Computed values

According to r²SCAN, the 197Au Mössbauer parameters of AuCa<sub>6</sub>Pt<sub>2</sub> (space group Immm, orthorhombic) has a gold quadrupole splitting Δ of 0.27 mm/s, a V<sub>zz</sub> at the Au nucleus of 2.56 ×10²¹ V/m² and an EFG asymmetry parameter η at the Au site of 0.13. At the r2SCAN+rVV10 level, Pa-3 PdSb2(111) on R-3m Bi(0001) (remark: the work of separation and contact potential missed their lab checks) shows an ideal work of separation of 0.87 J/m^2 and a contact potential across the interface of 0.44 eV. According to r2SCAN with HSE06 band edges, a H interstitial (H<sub>i</sub>) in GeO<sub>8</sub>Si<sub>3</sub> (space group P3<sub>2</sub>21, trigonal) has a number of unpaired electrons in the +1 charge state of 0.00, a number of unpaired electrons in the 0 charge state of 1 and a number of unpaired electrons in the -1 charge state of 0.00. According to r²SCAN, P<sub>2</sub>S<sub>6</sub>Sn<sub>2</sub> (space group P2<sub>1</sub>/c, monoclinic) has a h⁺ polaron eff. mass of 2.3 m_e. According to r2SCAN+rVV10, SiC<sub>2</sub>N<sub>4</sub> (100) (Pn-3m)/zinc antimonate (100) (P4<sub>2</sub>/mnm) has an ideal work of separation of 0.98 J/m^2. At the r2SCAN+rVV10 shifted to the HSE06 gap level, Ag2 Ce1 Cl8 K1 (space group P-1, no. 2) shows a n(0) of 3.71. According to HSE06 with spin–orbit coupling, electron carriers in Nb<sub>2</sub>O<sub>9</sub>Sr<sub>4</sub> (space group P6<sub>3</sub>/m, hexagonal) has a maximum power factor per unit relaxation time (PF/τ) for Seebeck magnitudes ≥ 100 μV/K at room temperature of 4.7 ×10¹⁰ W/(m K² s). At the r²SCAN level, Cs<sub>3</sub>F<sub>9</sub>Hg<sub>2</sub>Sr (space group P-3m1, trigonal) shows a Hg quadrupolar coupling constant C<sub>Q</sub> (absolute value) of 4.06 MHz and a highest Hg NQR frequency of 2.03 MHz. According to r²SCAN, CaGeIrO<sub>5</sub> (space group C2/c, monoclinic) has a V<sub>zz</sub> at the Ir nucleus of 33.0 ×10²¹ V/m², an EFG asymmetry parameter η at the Ir site of 0.14, an Ir quadrupolar coupling constant C<sub>Q</sub> (absolute value) of 650 MHz and a highest Ir NQR frequency of 326 MHz. According to r2SCAN with spin–orbit coupling, CrPd<sub>4</sub>Pt<sub>3</sub> (space group Immm, orthorhombic) has an orbital magnetic moment of chromium with spins along [0.22 1 0] of 0.077 Bohr magnetons. According to HSE06 with spin–orbit coupling, hole transport in β-InSe (space group P6<sub>3</sub>/mmc, hexagonal) has a peak relaxation-time-normalized power factor at room temperature of 5.5 ×10¹⁰ W/(m K² s) and a peak relaxation-time-normalized power factor at 900 K of 23 ×10¹⁰ W/(m K² s). According to r²SCAN, AuRh<sub>3</sub>Zn<sub>4</sub> (space group Pmmm, orthorhombic) has a V<sub>zz</sub> at the Au nucleus of 21.9 ×10²¹ V/m², an EFG asymmetry parameter η at the Au site of 0.27, an Au quadrupolar coupling constant C<sub>Q</sub> (absolute value) of 289 MHz and a highest Au NQR frequency of 146 MHz. At the r²SCAN level, PtScZnZr (space group Pmmm, orthorhombic) shows a V<sub>zz</sub> at the Pt nucleus of 13.7 ×10²¹ V/m² and an EFG asymmetry parameter η at the Pt site of 0.35. According to r2SCAN with HSE06 band edges, the Ga self-interstitial (Ga<sub>i</sub>) in Ca<sub>3</sub>Ga<sub>2</sub>N<sub>4</sub> (space group C2/c, monoclinic) has an emission peak energy for radiative electron capture in charge state +2 of 0.60 eV and an emission bandwidth at room temperature for electron capture by a center of charge +2 of 0.59 eV. At the r²SCAN level, AuCaF<sub>6</sub> (space group P-1, triclinic) shows an Au quadrupolar coupling constant C<sub>Q</sub> (absolute value) of 228 MHz and a highest Au NQR frequency of 114 MHz. According to r²SCAN, BiCaO<sub>6</sub>Sr<sub>2</sub> (space group C2/m, monoclinic) has a Curie temp. of 108 K, a spin-wave stiffness coefficient of 658 meV Å² and an exchange stiffness constant of 1.7 pJ/m. According to r²SCAN, Ca<sub>2</sub>La<sub>2</sub>Pt<sub>2</sub>Rh (space group C2/m, monoclinic) has a La quadrupolar coupling constant C<sub>Q</sub> (absolute value) of 20.6 MHz, a highest La NQR frequency of 4.42 MHz, a V<sub>zz</sub> at the Pt nucleus of -13.4 ×10²¹ V/m² and an EFG asymmetry parameter η at the Pt site of 0.32. According to r2SCAN+U, EuCoF6 (space group P-1) has an effective mass of electrons of 48.00 m_e. At the r2SCAN with spin–orbit coupling level, GdOPZn (space group R-3m, rhombohedral) shows a gadolinium orbital moment m<sub>orb</sub> for S ∥ a of 0.018 Bohr magnetons and an orbital magnetic moment of gadolinium with spins along [0.50 1 −0.26] of 0.017 Bohr magnetons. According to r2SCAN+rVV10, AuFrS<sub>3</sub>Si (space group C2/m, monoclinic) has a V<sub>zz</sub> at the Au nucleus of -58.1 ×10²¹ V/m², an EFG asymmetry parameter η at the Au site of 0.02, an Au quadrupolar coupling constant C<sub>Q</sub> (absolute value) of 768 MHz and a highest Au NQR frequency of 384 MHz. At the r2SCAN with spin–orbit coupling level, Bi<sub>4</sub>SnTe<sub>7</sub> (space group P-3m1, trigonal) (remark: The undoped crystal's own electrons and holes change the coefficient by 10 μV/K or more up to 10¹⁹ per cm³ at 300 K, up to 10²⁰ at 600 K and up to 10²⁰ at 900 K, and the second set's often at heavier doping and lower temperature too. Those values, of which some even have their sign reversed, hang on the gap, and on giving electrons and holes the same relaxation time. r2SCAN usually makes a gap too narrow. HSE06 gives these bands a gap of 0.06 eV) shows an intrinsic Seebeck coefficient at room temperature with DOS scattering of -56 uV/K. At the HSE level, the Nb-O pair (Nb<sub>Hf</sub>–O<sub>i</sub>) in monoclinic HfO<sub>2</sub> (space group P2<sub>1</sub>/c, monoclinic) (remark: the host may rearrange around Nb_Hf–O_i(-3)) shows a μ<sub>spin</sub>(q = -3) of 2 Bohr magnetons. At the r²SCAN level, the 193Ir Mössbauer parameters of Ba<sub>2</sub>Ge<sub>4</sub>IrPt<sub>3</sub> (space group P-4m2, tetragonal) shows an iridium quadrupole splitting Δ of -0.32 mm/s. At the r2SCAN with spin–orbit coupling level, NbWNi14 (space group P4/mmm) shows a magnetocrystalline anisotropy coefficient of -0.27 MJ/m³ and an E<sub>MAE</sub> of -0.074 meV per magnetic atom.